{"formula": "BiScAl2N4", "sg": "No. 166", "xc": "PET-OMAD-S (machine-learned potential)", "shear modulus (Hill average) [GPa]": 117.4, "Young's modulus (Hill average) [GPa]": 295.2, "elastic constant C11 [GPa]": 363.5, "elastic constant C12 [GPa]": 130.8, "elastic constant C13 [GPa]": 109.3, "elastic constant C33 [GPa]": 402.4}